Calculated properties

Q: What does r²SCAN+rVV10 give for the etch step (*O)3Si(OH) + HF(g) + H2O(g) → (*O)2SiF(OH) + *OH + H2O(g) (HF breaking the Si-O back bond, with H2O as the proton's relay) on a-SiO2 with 2.1 OSiMe3/nm² and 2.1 OH/nm² (scission of the 1.61 Å bond at the Si with starting Si-O bonds of 1.60, 1.61, 1.62 and 1.65 Å, in-plane cell area 1.45 nm²) (remark: not checked against measurements; one patch of a glass that a learned potential made; one site of one small amorphous model)?
A: The co-adsorption energy of the two reactant molecules (negative if bound) is -1.22 eV, the ΔE (separated reactants → separated products) is 0.70 eV and the reaction energy ΔE at the most favourable site found (isolated reactants to isolated products) is -1.02 eV.

Q: What does HSE06-D3(BJ)//r²SCAN+rVV10 with a CCSD(T) cluster correction give for the etch step (*N)2(*NH)SiCl + HCl(g) + H2O(g) → (*N)2SiCl2···*NH2 + H2O(g) (HCl adding across the Si-N back bond (to *NH), with H2O as the proton's relay) on β-Si3N4(0001) surface with 6.0 Cl atoms and 6.0 NH groups per nm² (in-plane cell area of 1.50 nm²) (remark: not checked against measurements)?
A: The co-adsorption energy of the two reactant molecules (negative if bound) is -0.50 eV and the ΔE (separated reactants → separated products) is 1.87 eV.